{"compound": "AuSe2O5", "space_group": "C2/c", "system": "at 300 K", "method": "r²SCAN+rVV10", "ω at 50% κ_ph accumulation (100 nm grains) [cm^-1]": 41, "ω at 90% κ_ph accumulation (100 nm grains) [cm^-1]": 228}
{"compound": "Cu8O7", "space_group": "Cm", "system": "at 600 K", "method": "r2SCAN meta-GGA", "ω at 50% κ_ph accumulation (100 nm grains) [cm^-1]": 58, "ω at 90% κ_ph accumulation (100 nm grains) [cm^-1]": 169}